Relaxed structures from a DFT study of N on O's site near the interface of amorphous Al2O3 on amorphous InGa3Zn2O8

They can include metastable forms and reference structures, such as a clean host or a free molecule. Learned potentials proposed many of the starting structures, and made any amorphous part.

A periodic cell (Al104Ga60In20NO315Zn40, charge +1), relaxed in HSE06:
540
Lattice="11 11 0 -11 11 0 0 0 25.3497" pbc="T T T"
Ga -2.632 3.953 0.226
O -3.138 9.373 0.212
O 7.863 9.361 0.221
Ga -2.639 14.932 0.222
O 0.27 9.911 0.278
O 0.265 20.895 0.276
In 2.522 3.907 0.415
In 2.524 14.9 0.407
O -5.402 7.206 0.667
O 5.602 7.196 0.704
Zn -3.478 11.309 0.699
Zn 7.536 11.302 0.705
Zn -7.427 11.689 0.67
Zn 3.581 11.677 0.671
Ga -1.423 9.091 0.924
Ga 5.537 16.249 0.937
Ga -1.424 20.077 0.926
Ga 3.439 7.345 0.983
Ga -5.465 16.244 0.951
Ga 3.442 18.342 0.967
O -2.053 5.506 1.139
O 3.68 5.475 1.123
O -2.055 16.486 1.143
O 3.683 16.473 1.103
In -0.022 6.199 1.23
O 1.51 7.727 1.171
O -5.218 14.188 1.202
O 5.791 14.186 1.198
In -0.026 17.189 1.23
O 1.513 18.714 1.161
O -2.03 2.87 1.601
O -2.018 13.858 1.598
O 0.327 0.993 1.733
Zn -0.08 2.882 1.659
O -7.728 10.123 1.736
O 3.276 10.123 1.75
O 0.338 11.998 1.741
O -8.04 13.307 1.673
O 2.969 13.303 1.669
Zn -0.072 13.883 1.659
Zn -9.569 9.687 1.883
Zn 1.431 9.696 1.891
O -2.026 10.545 2.144
O 8.971 10.534 2.148
O 6.274 11.346 2.194
O -4.72 11.358 2.201
O 0.741 4.486 2.331
O -1.126 7.806 2.32
O 0.752 15.483 2.332
O -1.126 18.792 2.325
Ga -4.954 13.104 2.62
Ga 6.042 13.091 2.612
O -7.068 7.821 2.735
O -5.017 5.527 2.767
Zn -2.696 6.418 2.769
O 3.93 7.824 2.758
O -5.014 16.52 2.786
Zn -2.703 17.407 2.77
O -3.755 8.01 3.085
O 7.245 7.999 3.108
Ga -0.719 11.392 3.137
Ga 10.283 11.382 3.131
Zn -2.335 3.668 3.285
Ga -5.388 7.302 3.312
Ga 5.609 7.293 3.329
Zn -2.312 14.669 3.281
Ga -7.154 9.889 3.444
Ga 3.849 9.877 3.461
In -3.711 10.014 3.478
In 7.281 10.006 3.478
Ga -8.178 13.028 3.457
Ga 2.825 13.016 3.452
O 0.37 9.85 3.595
O 0.367 20.836 3.589
O 0.946 6.739 3.875
O 7.273 13.427 3.946
O -3.718 13.453 3.945
O 4.651 13.54 3.856
O -6.351 13.553 3.856
Zn -6.227 15.587 3.913
Zn 4.783 15.575 3.893
O 0.948 17.731 3.885
Ga -0.293 8.088 3.956
Ga -0.294 19.077 3.964
Ga 1.254 4.83 4.068
O -8.135 11.364 4.133
O 2.87 11.359 4.143
Ga 1.262 15.824 4.071
O -1.003 1.822 4.289
O -2.325 5.238 4.304
Zn 2.797 7.14 4.3
O -1.001 12.845 4.291
O -2.303 16.235 4.311
Zn 2.806 18.137 4.269
O -5.587 9.75 4.378
O 5.415 9.755 4.403
O 1.75 2.965 4.571
O 1.761 13.956 4.572
O 3.096 5.215 4.663
O 3.106 16.209 4.655
O -8.053 8.917 4.996
O 2.953 8.918 5.024
O -2.374 10.678 4.96
O 8.607 10.658 4.971
O -5.873 7.216 5.131
Zn -9.405 10.338 5.107
Zn 1.596 10.339 5.118
O 5.134 7.212 5.156
Ga -2.7 12.52 5.222
Ga 8.303 12.504 5.221
O -0.972 8.031 5.628
Ga 5.475 13.447 5.563
Ga -5.529 13.46 5.56
O -5.093 15.262 5.627
O 5.898 15.252 5.611
O -0.957 19.015 5.646
O 0.513 4.71 5.809
O 0.531 15.698 5.817
Zn -0.31 2.923 5.86
Ga -6.403 8.846 5.946
Zn -0.308 13.92 5.873
Ga 4.604 8.84 5.974
O -4.372 12.152 6.098
O 6.638 12.157 6.136
In -3.199 4.973 6.211
In -3.185 15.966 6.213
Zn 4.814 5.861 6.434
Zn 4.804 16.856 6.395
O -2.251 2.845 6.503
In 2.43 3.882 6.508
O -2.249 13.841 6.532
In 2.451 14.858 6.495
Zn -0.258 6.351 6.589
Zn -0.241 17.331 6.603
In -1.871 9.586 6.717
In 9.109 9.557 6.718
O 0.61 10.303 6.723
O -6.969 13.449 6.727
O 4.045 13.428 6.748
O 0.602 21.293 6.709
O -6.474 10.434 6.972
O 4.532 10.428 7.013
O -3.894 9.192 7.236
O 7.092 9.163 7.263
O 0.948 2.492 7.447
Ga -4.709 10.82 7.361
Ga 6.305 10.808 7.384
O -1.809 5.706 7.469
O 1.344 7.066 7.46
O 0.963 13.489 7.469
O -1.791 16.681 7.48
O 1.331 18.056 7.514
O -4.69 6.009 7.63
O 3.623 5.085 7.74
O -6.772 8.041 7.75
Zn -9.505 11.629 7.744
O 3.634 16.072 7.727
O -4.676 16.988 7.672
O 4.236 8.026 7.785
Ga 0.877 8.752 7.796
Zn 1.518 11.614 7.777
Ga 0.87 19.757 7.792
O 8.854 11.246 8.098
O -2.097 11.268 8.121
O -0.876 8.793 8.44
Ga -6.573 12.922 8.432
Ga 4.437 12.911 8.463
In -2.953 13.213 8.533
In 8.031 13.201 8.488
O -0.875 19.837 8.481
Ga -7.138 9.774 8.649
Zn 2.869 6.687 8.699
In -4.816 7.824 8.747
Ga 3.872 9.751 8.68
O 6.111 12.142 8.72
O -4.888 12.169 8.679
Zn 2.908 17.707 8.686
In 6.192 7.801 8.799
O -8.944 9.48 8.947
O -7.864 11.729 8.857
O 3.136 11.739 8.924
Ga 5.433 15.826 8.918
O -3.899 3.976 9.036
O 2.057 9.493 8.954
Ga -5.536 15.817 8.966
O -3.857 14.986 9.122
Ga 0.359 2.742 9.217
Zn -2.228 5.111 9.235
Ga 0.374 13.742 9.224
Zn -2.218 16.158 9.266
O -1.363 3.206 9.542
O -5.527 9.694 9.615
O -1.32 14.233 9.643
O -6.517 14.29 9.649
O 0.253 0.873 9.696
O 5.471 9.66 9.669
O 0.265 11.888 9.74
O 4.467 14.295 9.666
Ga 9.591 10.941 9.802
Ga -1.415 10.969 9.848
O 1.596 3.947 9.858
O -6.148 6.302 9.92
O -3.23 7.279 9.949
Ga -1.513 7.883 9.887
O 1.571 14.946 9.941
Ga -1.453 18.889 9.936
O 4.886 6.287 9.979
O -3.162 18.235 9.952
Zn -9.066 11.058 10.346
O -0.936 6.221 10.361
Zn 1.913 11.037 10.385
O -0.84 17.228 10.385
Zn -4.727 11.247 10.547
O 2.117 6.9 10.639
Zn 6.283 11.223 10.583
O -2.816 12.045 10.56
O 8.213 12.002 10.581
O 2.239 17.906 10.721
Ga 3.078 3.344 10.832
Ga 3.083 14.329 10.865
O -1.237 9.45 10.957
O -1.218 20.468 10.993
In 0.722 5.393 11.196
O -8.004 9.836 11.344
In 0.811 16.419 11.263
O 2.939 9.835 11.419
O -8.553 12.746 11.521
In -1.836 2.582 11.686
Zn -3.212 6.289 11.724
O 2.435 12.79 11.65
In -1.816 13.599 11.71
Ga 4.346 17.431 11.696
Ga 4.443 6.356 11.774
Zn -3.142 17.323 11.762
Ga 2.2 8.27 11.899
Ga 2.211 19.343 11.938
O 3.567 4.657 12.043
O -0.026 3.539 12.068
O -2.81 4.439 12.141
O -5.677 12.038 12.055
O 5.325 12.015 12.089
O 3.519 15.695 12.05
O -2.694 15.473 12.177
O -4.98 6.889 12.392
O 6.089 6.904 12.415
O 0.189 14.363 12.359
Zn -7.309 11.171 12.549
Zn 3.628 11.235 12.563
O -0.825 11.906 12.663
O -0.682 1.028 12.819
Ga 1.088 1.516 12.81
Ga -1.166 9.065 12.804
Ga 0.904 12.541 12.809
O -2.538 7.825 12.93
Ga -1.153 20.116 12.85
O -7.477 7.537 13.001
O 3.501 7.463 12.983
O 0.616 8.317 12.977
O -2.489 18.835 12.98
O 0.626 19.34 12.989
O 0.675 5.636 13.296
O 0.568 16.664 13.305
Ga 6.249 12.802 13.424
Ga -4.826 12.888 13.396
Ga -4.288 8.228 13.506
O -9.003 11.05 13.541
Ga 6.749 8.224 13.565
O 1.932 11.184 13.581
O -2.981 13.132 13.607
O 8.081 13.072 13.625
O -5.005 14.697 13.644
O 6.065 14.615 13.721
Zn 4.284 15.22 13.704
Al -3.139 4.09 13.838
Al 0.145 4.054 13.824
Zn 4.106 4.14 13.786
O -4.475 10.022 13.765
O 6.613 10.021 13.804
Al -3.199 15.128 13.833
O 1.36 2.789 14.049
Al 0.113 15.113 14.029
Al 0.714 7.06 14.264
Al 0.72 18.093 14.28
O -1.332 9.958 14.402
O 9.716 10.002 14.454
Ga -1.691 11.829 14.483
O -1.454 4.028 14.601
Ga 9.475 11.926 14.588
O 0.525 13.31 14.62
O -1.52 15.167 14.694
O -3.482 5.614 14.799
Al 3.738 7.511 14.826
Al -7.196 7.572 14.818
O -3.545 16.628 14.8
O 4.191 5.711 15.021
O 4.251 16.728 15.009
O -5.197 7.629 15.104
O 5.765 7.617 15.107
O -7.556 9.348 15.134
O 3.38 9.327 15.089
O 5.585 12.329 15.137
O -5.513 12.369 15.093
Al -8.946 10.48 15.183
Al 2.027 10.517 15.179
O 2.148 17.886 15.23
O 2.092 6.824 15.276
O -0.654 7.283 15.313
Al -4.589 10.825 15.297
Al 6.532 10.809 15.345
O 3.398 14.374 15.379
O -0.636 18.256 15.362
O 3.301 3.439 15.519
Al -5.08 5.824 15.648
N -0.517 12.856 15.647
O 1.099 15.35 15.603
Al -5.147 16.801 15.647
Al -2.205 6.499 15.743
Al -2.202 17.441 15.713
Al 1.495 2.521 15.827
Al 2.648 16.24 15.8
O -0.431 1.911 15.885
O 0.838 4.298 15.897
Al 2.533 5.144 15.865
Al -1.014 8.992 15.916
O -3.003 11.347 15.901
O 8.115 11.353 15.938
Al 1.79 13.613 15.914
O 0.694 9.688 16.043
Al -1.029 19.975 15.957
O 0.707 20.648 16.041
O -2.678 8.219 16.131
O -8.675 11.972 16.067
O 2.413 11.979 16.096
Al 4.902 13.68 16.146
O -2.706 19.164 16.1
Al -6.213 13.688 16.179
Al -1.126 3.578 16.384
Al -1.357 14.483 16.408
O -5.231 9.797 16.544
O 5.779 9.785 16.536
O -5.184 15.122 16.476
O 5.863 15.149 16.487
Al 4.107 9.353 16.727
Al -4.341 8.241 16.773
Al 6.625 8.191 16.756
Al -6.888 9.358 16.803
O -1.949 5.19 16.939
O -2.841 2.879 16.958
O -6.904 7.636 17.015
O 4.081 7.642 16.995
O -2.952 13.829 17.01
O -2.036 16.153 16.974
O -4.247 6.394 17.189
O -4.323 17.356 17.217
Al -3.609 4.429 17.369
Al -3.71 15.426 17.413
Al -3.027 12.143 17.491
Al 8.059 12.218 17.483
O 2.648 5.308 17.609
O -8.08 10.203 17.648
O 2.647 16.314 17.561
O 2.959 10.183 17.651
O -6.61 12.929 17.677
O 4.418 12.979 17.66
O 1.626 2.58 17.784
Al 1.198 9.63 17.777
O 1.677 13.649 17.755
Al 1.183 20.627 17.776
Al -8.25 12.033 17.927
Al 2.814 12.005 17.938
Al 2.933 6.978 18.15
O -0.699 9.137 18.135
O -0.601 14.458 18.113
Al 2.925 17.983 18.145
O -0.738 20.12 18.107
O -0.591 3.489 18.202
O 1.483 7.966 18.235
O 1.465 18.955 18.233
Al 1.275 4.348 18.348
O 6.63 11.621 18.331
O -4.408 11.57 18.391
O -1.53 11.823 18.401
Al 1.314 15.376 18.384
Al 0.013 1.824 18.542
O -4.068 8.535 18.509
O 6.931 8.529 18.479
O 9.454 11.838 18.494
Al 0.028 12.819 18.501
O 0.215 5.748 18.604
O -10.034 11.222 18.586
O 1.022 11.26 18.555
O 0.191 16.722 18.553
Al -1.47 16.061 18.939
Al -1.439 5.077 18.959
Al -3.656 6.834 18.955
Al -0.157 7.455 18.967
Al -3.679 17.832 18.957
Al -0.177 18.434 18.952
O -3.402 4.799 19.089
O -1.91 6.878 19.09
O -3.431 15.775 19.12
O -1.927 17.857 19.081
Al -5.789 12.525 19.232
Al 5.254 12.568 19.211
Al -1.431 10.287 19.33
Al 9.552 10.268 19.343
Al 6.468 10.06 19.393
Al -4.55 10.004 19.516
O -6.262 9.36 19.582
O 4.808 9.364 19.639
O -7.542 11.936 19.679
O 3.51 11.95 19.663
O 3.55 6.803 19.774
O 3.544 17.784 19.761
O 1.97 4.259 20.075
O -4.954 6.445 20.109
O 6.041 6.44 20.12
O -4.964 13.892 20.148
O 6.069 13.916 20.14
O 1.98 15.278 20.085
O 8.058 10.093 20.217
O -2.905 10.183 20.227
O 0.585 12.941 20.207
O 0.562 1.913 20.253
Al -9.931 11.165 20.477
Al 1.099 11.187 20.462
Al -4.787 15.69 20.549
Al 6.239 15.703 20.536
Al -6.028 7.846 20.577
Al 4.992 7.843 20.632
O -8.834 9.742 20.593
O 2.199 9.772 20.586
O 5.81 11.47 20.622
O -1.126 4.715 20.68
O 0.277 7.52 20.684
Al -7.155 10.465 20.676
Al 3.885 10.48 20.677
O -5.24 11.446 20.664
O -1.121 15.691 20.658
O 0.274 18.477 20.666
Al 3.028 5.506 20.826
O -0.444 10.368 20.754
O -0.473 21.33 20.773
Al 3.044 16.515 20.852
Al 1.39 3.047 21.249
Al 1.401 14.044 21.252
O 4.446 4.595 21.399
O -4.64 8.735 21.391
O 4.461 15.598 21.395
Al 0.134 5.843 21.534
Al 1.816 8.172 21.53
Al -4.345 12.802 21.495
Al 6.672 12.815 21.49
Al 0.133 16.823 21.538
Al 1.802 19.159 21.529
O 6.336 8.618 21.583
O 1.888 6.269 21.925
O -7.31 8.214 21.852
O 3.677 8.222 21.876
Al -3.269 9.637 21.875
Al 7.7 9.585 21.881
O 1.89 17.269 21.94
O -3.721 4.882 22.034
O -2.668 13.363 21.965
O 8.345 13.353 21.98
O -3.738 15.879 22.042
Al -2.034 4.22 22.148
Al -2.052 15.223 22.135
O -9.919 11.411 22.272
O 1.101 11.457 22.251
O -8.243 13.454 22.262
O 2.78 13.462 22.25
O 0.494 3.996 22.396
O 0.506 14.999 22.391
O -7.027 10.93 22.488
O 4.006 10.947 22.478
Al -0.273 10.216 22.576
Al -0.293 21.185 22.589
O -1.803 9.086 22.7
Al -6.79 14.38 22.666
Al 4.23 14.387 22.664
O -1.818 20.059 22.71
O -1.127 6.055 22.764
O -3.801 11.138 22.838
O 7.195 11.113 22.838
O 5.714 13.451 22.849
O -1.148 17.028 22.755
O -5.305 13.44 22.854
O 0.912 8.87 23.031
Al -8.451 11.827 23.044
Al 2.574 11.835 23.04
O 0.894 19.831 23.029
Al -4.339 5.78 23.435
O -5.898 6.429 23.368
O 5.078 6.412 23.414
Al -4.357 16.777 23.445
Al -1.663 7.5 23.531
Al -6.714 7.931 23.461
Al 4.288 7.93 23.477
Al -5.545 10.842 23.497
Al 5.466 10.819 23.515
Al -2.46 12.409 23.469
Al 8.526 12.368 23.468
Al -1.679 18.475 23.539
O -1.681 3.789 23.945
O -0.964 11.502 23.86
O 10.021 11.477 23.873
O -1.68 14.752 23.933
O -3.343 7.144 23.992
O -3.348 18.119 24.027
Al 0.085 3.975 24.07
O -5.506 9.156 24.057
O 5.465 9.157 24.129
Al 0.085 14.968 24.066
O -6.897 14.483 24.424
O 4.113 14.487 24.42
O -8.035 8.045 24.619
O 2.962 8.043 24.632
O -8.864 11.555 24.695
O 2.147 11.554 24.686
O -4.304 4.612 24.831
Al 1.129 8.415 24.775
Al -5.244 13.592 24.777
Al 5.765 13.585 24.775
O -4.31 15.598 24.833
Al 1.122 19.397 24.773
O -5.83 11.857 24.908
O 5.166 11.862 24.902
O -3.423 12.92 24.871
O 7.579 12.906 24.869
O 0.969 5.157 25.01
O -0.656 7.725 24.975
Al -4.347 8.211 25.028
O 0.964 16.153 25.004
O -0.662 18.703 24.977
O 0.549 2.598 25.068
Al 6.648 8.198 25.052
O 0.568 13.6 25.068
Al 0.428 0.756 25.222
Al 0.441 11.76 25.224
